Calculated properties

Formula	Space group	System	Functional	Result
rocksalt AsSc	Fm-3m	+2.4% biaxial strain in the (001) plane, other dimensions held	MACE-MPA-0 (machine-learned potential)	energy relative to the unstrained cell 14.63 meV/atom; mean in-plane stress, positive in tension 4.407 GPa
Zn2SeTe	P-4m2	+3% uniaxial strain along [001]	Stillinger-Weber (force field)	energy relative to the unstrained cell 4.516 meV/atom; uniaxial stress, positive in tension 1.900 GPa